DFT results

α-quartz SiO2 [P3_221, no. 154], (C_O–C_Si) defect complex, charge -1, spin 1/2, about C1 symmetry, nucleus: O with 2 Si at 1.60 to 1.63 Å, 2.84 Å from the atom with the most spin by r2SCAN on HSE06 geometries (remark: this charge is never the stable one) => quadrupolar coupling constant χ of oxygen-17 -5.11 MHz, N↑ − N↓ in the atom's Voronoi cell 0.025 electrons
baddeleyite-type HfO2, Ni_Hf, charge -2, spin 1, about C1 symmetry, nucleus: O with 2 Hf at 1.99 to 2.01 Å and 1 Ni at 2.05 Å, 2.05 Å from the atom with the most spin by r2SCAN on HSE06 geometries (remark: the sign means little, as η is near 1) => quadrupolar coupling constant χ of oxygen-17 -0.93 MHz